Adsorbed atomic Br on the (111) surface of Cu [Fm-3m] (unreconstructed, with the B step (close-packed, with a triangular microfacet), on the vicinal (332) surface with terraces 11.7 Å wide, one Br per 7.6 Å of step, with Br at the step, in an fcc hollow, bonded to 2 Cu of the step's edge and 1 Cu of the terrace) was studied in PBEsol (remark: converged only to about 0.04 eV), where its work function change relative to the clean surface equals 0.11 eV.